Calculated properties

[TASK] V_O near the SiO2/Al0.25Ga0.75N interface on the polar faces of Al0.25Ga0.75N, within amorphous SiO2, 1.0 Å from interface 1 (Al0.25Ga0.75N (0001), metal face, against SiO2), site bound to 1 Al + 1 Si (remark: one site in one model; a metastable level in HSE06; includes a wider rearrangement of the stack; the same calculation in HSE06 missed its lab check): Fermi level position above the Al0.25Ga0.75N VBM where the stable charge state changes between +2 and +1 = 2.21 eV
[r2SCAN with HSE06 band edges] rhombohedral YOF (R-3m), As on O's site (remark: a charge may not be stable; such peaks were too low in GaN; this method missed its lab check on levels): free-to-bound emission peak (radiative hole capture, initial q = -1) = 2.39 eV
[r2SCAN (VASP)] Ag (Fm-3m, no. 225), Pt substituting for Ag at the (111) coherent twin boundary, bulk site taken as the zero of energy (remark: not checked against measurements): site energy at 0.0 Å from the fault center (hexagonal stacking) = 0.017 eV, relative energy of the site with local cubic stacking at a distance of 2.4 Å from the middle of the fault = 0.010 eV, relative energy of the site with local cubic stacking at a distance of 4.8 Å from the middle of the fault = 0.000 eV
[r2SCAN+rVV10] a 5-atom Bi cluster on monolayer MoTe2, unreacted with the surface (remark: this method missed its lab check): heaped or upright form energy, taken relative to the flat-lying form = -0.99 eV
[r²SCAN] HF-modified β-Si3N4(0001) (6.0 NH2 and 6.0 NH per nm², plus 1.3 added HF per nm²), recoil ejection of NH3 from the surface, 1.50 nm² cell at 0 K, NH3 (no covalent bonds to the surface, N 0.64 Å under the highest atom) kicked as a whole along the outward normal: mean N-H bond length within the group before the kick = 1.02 Å, N-H distance at its nearest contact with the surface (before the kick) = 2.05 Å, total Bader charge of the group before recoil = 0.04 e, Bader partial charge on the recoil nitrogen atom before it is kicked = -1.26 e
[HSE] wurtzite GaN, pair made of P replacing N and a missing N atom, μ_tot(q = +2) = 1 μB, μ_tot(q = +1) = 0 μB (remark: one charge is never the lowest (negative U)): (2+/+) level relative to the valence band maximum = 0.39 eV, (2+/+) level's depth below the conduction band minimum = 2.82 eV
[transition-state theory on RPBE with r2SCAN+rVV10's prefactor] Ru monomer at a close-packed step on Pt(100) (remark: the same calculation in r2SCAN+rVV10 missed its lab check on barriers): intralayer hop rate per path on the terrace, 25 °C = 3.6e-07 s⁻¹, intralayer hop rate per path on the terrace, 100 °C = 0.0023 s⁻¹, intralayer hop rate per path on the terrace, 250 °C = 51 s⁻¹, intralayer hop rate per path on the terrace, 400 °C = 13000 s⁻¹
[HSE06 on r2SCAN geometries] GaAs (F-43m, no. 216), V_Ga at the As core of the perfect 60° dislocation, Burgers vector 1/2⟨110⟩, line along ⟨110⟩, glide plane (111), core structure: glide set, with a 5/7 ring and a single period, one defect per 16.0 Å of line (remark: the same calculation in r2SCAN missed its lab check in Si; includes the potential of a charged line, which depends on the cell): binding energy to the dislocation (positive = attractive) at a Fermi level 0.17 eV above the VBM = 2.60 eV, binding energy to the dislocation (positive = attractive) at a Fermi level 1.08 eV above the VBM = 1.26 eV
[r2SCAN with HSE06 band edges] C-type Dy2O3, Pt interstitial (remark: a further charge may be stable; a lower state may be missing): highest thermodynamically stable charge state = 4 e, lowest stable defect charge state = -2 e
[HSE] O vacancy with added N near the interface of orthorhombic Hf0.5Zr0.5O2(100) on amorphous SiO2, depth into orthorhombic Hf0.5Zr0.5O2 from interface 1: 0.3 Å (remark: one site in one model; the passivant doesn't stay bonded at the defect; includes a wider rearrangement of the stack; its depth differs with its charge; this method missed its lab check): CTL (+5/+3) relative to the o-Hf0.5Zr0.5O2 VBM = 1.83 eV
[RPBE//rev-vdW-DF2] SiClI* on ScSi(010) (Sc/Si termination, cell with c < a < b) (remark: the same calculation in rev-vdW-DF2 missed its lab check): formation energy w.r.t. HCl(g) + SiH4(g) + HI(g) + H2(g) = -2.47 eV
[DD-PBE0 on HSE06 geometries] wurtzite AlN (P6_3mc, no. 186), Ru replacing Al, defect charge 0, electron spin 1/2, point symmetry ~C1: total aluminum spin population = 0.07 electrons, total nitrogen spin population = 0.23 electrons, total ruthenium spin population = 0.69 electrons
[HSE06 ΔSCF] coherent Si0.5Ge0.5/Si(001) heterostructure with Si0.5Ge0.5 strained to the substrate, Ge atom (bonded to 1 Si at 2.40 Å and 2 Ge at 2.44 to 2.59 Å; 2.1 Å from the defect's centre; 2.1 Å into the Si0.5Ge0.5 from the interface) at a Si vacancy (charge 0; 0.7 Å into the Si0.5Ge0.5 from the interface) in a stack (remark: atoms' shifts narrowly missed their lab check; one small model of the interface): shift in the germanium 2p core-electron binding energy from its mean inside the pristine Si0.5Ge0.5 = -0.07 eV
[r2SCAN+rVV10] hydroxylated α-Al2O3(0001), with 15.3 bridging OH per nm², band of the antisymmetric Ru-C stretch of C bonded to O and Ru (mixed with the skeletal bend at Ru bonded to six C and O; one mode per cell) at the reacting site after the step Ru(chd)(CO)3 → Ru(chd)(CO)2* + CO (chd = 1,3-cyclohexadiene), 1.4 nm² cell (remark: the product may have lower forms): average length of the stretching bonds = 1.874 Å, Cartesian interatomic force constant along the bond = 11.4 eV/Å², contribution of the assigned motion to the band = 57 %
[r2SCAN+rVV10] one N atom on free-standing monolayer 1H-MoS2 lacking two S atoms, one from each face and as near each other as possible (remark: bonds of the sheet break open; only between two bound sites, not for getting free; leaving the opening costs more): zero-point-energy correction to the through-sheet barrier measured from the adsorption minimum = -0.02 eV
[r²SCAN] amorphous Ga2O3, O atom (bonded to 3 Ga; to 4 Ga without the defect; 3.03 Å from the defect) at interstitial H (charge +1; as a hydroxyl; nearest metals Ga at 2.3 Å, Ga at 2.3 Å, Ga at 2.5 Å, Ga at 2.5 Å and Ga at 3.1 Å) (remark: not checked against measurements; a learned potential made the glass; without the cell's charged background, about 0.2 eV higher per unit of positive charge; with the core hole its sign may differ): O 1s binding energy shift without final-state effects, relative to the O average in the defect-free film = 0.01 eV, initial-state contribution to the O 1s binding energy shift, referenced to the same atom with no defect present = 0.17 eV